Sr2GaGeN in No. 11 | r²SCAN+rVV10 | ρ: 4.78 g/cm^3 | decomposition energy (negative if stable): -53 meV per atom | cohesive energy of the solid: 4.00 eV/atom
Pd5AuSn3 in P63/mcm | r2SCAN | bulk modulus: 141 GPa
ScHf2N3 in C2/m, (10-1) surface | r²SCAN+rVV10 | surface energy γ: 1.94 J/m2
YInS3 in No. 62 | HSE06 | magnetization M: 0.00 Bohr magnetons per atom
Sr2Zn2As3 in No. 12 | an optimally tuned hybrid with spin-orbit coupling | calculated band gap E_g: 0.66 eV
Zr5Sn3 in P63/mcm, wavelength: 1550, thickness: 10 | PBEsol | minimum plasma energy over polarizations: 2.07 eV | ratio of the second-largest to the largest principal plasma energy: 0.67 | R(1550 nm): 60 % | localised surface plasmon Q factor (−ε_1/ε_2) for 1550 nm light: 0.00 | L* value: 78 | a* (CIE 1976 L*a*b*): 0.00
SrRu2O6 in P-31m | harmonic phonons in HSE06 (as a correction to r²SCAN's, with PBEsol+U's Born charges) | HSE06 rms displacement of O along one axis at 298 K: 0.088 Å | O-projected mean phonon frequency ⟨ω⟩ from HSE06: 446 cm-1
NiMnFeS4 in Imma | r2SCAN | ρ: 4.16 g/cm^3 | decomposition energy (negative if stable): 7 meV per atom | cohesive energy of the solid: 4.17 eV/atom | N(E_F): 0.31 per eV per atom
double perovskite Ba2SmSbO6 | HSE06 (remark: 4f moments left out) | magnetization M: 0.00 Bohr magnetons per atom
Sr2MgWO6 in No. 87, temperature: 300 | Boltzmann equation in r²SCAN+U | κ_l,avg at T = 300 K from r²SCAN+U: 2.64 W m-1 K-1 | r2SCAN+U BTE phonon thermal conductivity κ_ph in the direction of poorest heat conduction at 300 K: 2.46 W m-1 K-1 | κ_L,max/κ_L,min at 300 K from the r²SCAN+U phonon BTE: 1.22 | mode-averaged phonon linewidth normalized by frequency at 300 K in r2SCAN with a Hubbard U correction: 3.7 % | κ_C/(κ_P + κ_C) at T = 300 K (r2SCAN+U phonon BTE): 16.27 %
Ho2O2(SO4) in C2/c | r²SCAN+rVV10 | average volume per atom: 11.4 Å3/atom
Mn4Fe3Al in Immm, (112) surface | r2SCAN | WF: 4.20 eV
Bi2Sn2Te5 in No. 164 | HSE06+D3 | average lattice thermal conductivity without isotope scattering at 300 K from the Boltzmann transport equation using HSE06: 1.99 W m-1 K-1
Tl3NbO4 in No. 44 | r²SCANh | ε_s: 16.0
Fe2Co3 in No. 139 | r2SCAN | magnetization M: 2.27 Bohr magnetons per atom
Hf3SnO8 in No. 3 | r2SCAN | calculated min. direct gap: 4.53 eV
trigonal Se in No. 152 | DD-RSH-CAM with spin-orbit coupling | calculated band gap E_g: 1.63 eV [measured: band gap = 1.84 eV (gray, helical chains)]
NaGaS2 in No. 122 | strained cells' stresses (r²SCAN) | input longitudinal modulus for the AMSET calculation: 56 GPa
CaF2 in Fm-3m | r2SCAN | phonon thermal conductivity κ_ph in the direction where it is highest, from the Boltzmann equation with r2SCAN at 300 K: 10.93 W m-1 K-1 | lattice thermal conductivity enhancement on isotopic purification at 300 K (r2SCAN): 0.6 %
baddeleyite-type ScOF | HSE06 | lattice thermal conductivity (LTC) along the highest-LTC direction, HSE06-BTE, 300 K: 8.80 W m-1 K-1
InSeCl in No. 59, carriers: electrons, per-atom: 0.02 | r2SCAN | r2SCAN superconducting transition temperature at a doping of 0.02 electrons per atom: 0.9 K | anisotropic T_c at a doping of 0.02 electrons per atom (r2SCAN): 0.9 K | electron-phonon coupling strength calculated with r2SCAN for 0.02 added electrons per atom: 0.47 | Allen-Dynes logarithmic average frequency ω_ln for n-type doping of 0.02 carriers per atom, calculated with r2SCAN: 10.7 meV
Pd3Se2 in R32 | linear response in r²SCAN | total EPC strength: 0.25
AgPt2Se4 in P2/m | HSE06 | calculated min. direct gap: 1.15 eV
Sr3GeO5 in No. 108 | HSE06 | calculated min. direct gap: 4.43 eV
Mn5Co6Ga in Cmmm | r2SCAN | E_form: -0.15 eV/atom
K3LiIrO4 in No. 15 | Boltzmann equation in r²SCAN (remark: without scattering by spins) | lattice thermal conductivity anisotropy κ_max/κ_min at 300 K (r2SCAN): 2.09 | smallest principal value of the lattice thermal conductivity tensor at 300 K calculated with the r²SCAN functional: 1.05 W m-1 K-1 | BTE-calculated mean phonon thermal conductivity κ_ph at 300 K using the r²SCAN functional: 1.56 W m-1 K-1
ordered ZnTe0.8S0.2 in No. 44 | AMSET without the carriers' screening of phonons (r²SCAN's bands fitted to HSE06's, with spin-orbit coupling) | μ_p at 900 K from AMSET: 18 cm²/(V s) | maximum p-type power factor at 900 K from AMSET: 8.9 μW/(cm K²) | thermoelectric power from AMSET for 10¹⁹ holes/cm³ at 900 K: 386 μV K⁻¹ | ZT_max (p-type, T = 900 K, κ_ph assumed): 0.58 | hole mobility μ_h at 900 K along the second-highest-mobility axis (AMSET): 12 cm²/(V s) | intrinsic hole–polar-phonon scattering rate at 900 K: 168.5 per ps
Cu6CrO8 in No. 225 | r²SCAN+U | largest local moment: 2.11 μ_B | magnetisation μ_0M: 0.00 T | energy by which FM order is favored over the best competing order: -34 meV per magnetic atom
hcp Hf in P63/mmc, (20-21) surface | r2SCAN | WF: 3.84 eV [measured: Hf (P63/mmc): work function = 3.53 eV (thermal work function, thermionic)]
Hf3C2O (310) surface in No. 12 | PBEsol | WF: 2.74 eV
m-HfO2 | HSE06 | κ_L along a at 300 K (HSE06, BTE): 12.40 W m-1 K-1 | b-axis lattice thermal conductivity at 300 K (HSE06, phonon BTE): 13.23 W m-1 K-1 | HSE06 lattice thermal conductivity κ_lat in the c direction at 300 K from the phonon Boltzmann equation: 10.53 W m-1 K-1 | phonon mean free path at which the normalized cumulative κ_L reaches 0.5 (BTE with HSE06, T = 300 K): 38.7 nm | average lattice thermal conductivity without isotope scattering at 300 K from the Boltzmann transport equation using HSE06: 12.19 W m-1 K-1 | fractional four-phonon scattering rate Γ_4/Γ_tot of heat-carrying phonons at 300 K from the HSE06 Boltzmann transport equation (BTE): 3.5 % [measured: thermal conductivity = 1.67 W/(m K) (monoclinic, 311 K)]
SrRh2P2 in No. 139 | r2SCAN | average volume per atom: 18.4 Å3/atom